Calculated properties

When the reaction [C6H6N]* + HfCl4 → Cl* + [C6H6N]HfCl3 at a full inhibitor layer of aniline (bound by aniline + OH* → C6H6N* + H2O; 3.3 per nm²) on La2O3(0001) (hexagonal, hydroxylated, 10.0 OH/nm²) (1.20 nm² cell) is calculated with HSE06-D3(BJ)//r2SCAN+rVV10 (remark: not checked against measurements; from a constrained structure, not a true saddle; the constraint may raise the top; the products lie above the transition state; the slab has a lower form; the surface has many forms, and lower ones may exist), the saddle-point energy relative to the isolated reactants is -0.61 eV.
We ran transition-state theory on r2SCAN+rVV10 on MoO2Cl2 adsorbed on amorphous HfO2 with 6.7 F per nm² (1.19 nm² cell) (remark: not checked against measurements; includes a rearrangement of the surface; one patch of a glass that a learned potential made; the slab has a lower form) and found that its Arrhenius activation energy Ea,des for desorption of the intact molecule, T = 250 °C is 1.39 eV, its base-10 logarithm of the Arrhenius A factor for non-dissociative desorption in s⁻¹ at 250 °C is 17.9, its log10 of the molecular desorption rate constant in s⁻¹ at 150 °C is 1.4, its log10 of the molecular desorption rate constant in s⁻¹ at 250 °C is 4.6, its log10 of the molecular desorption rate constant in s⁻¹ at 350 °C is 6.7 and its log10 of the molecular desorption rate constant in s⁻¹ at 450 °C is 8.2.